Calculated properties

Calculations on a Ca3Ba gate electrode on a-HfSiO4 with DFT (r2SCAN) (remark: a learned potential made the glass; this method failed a lab check: effective work function on HfO₂) yield an effective work function (EWF) of 3.67 eV.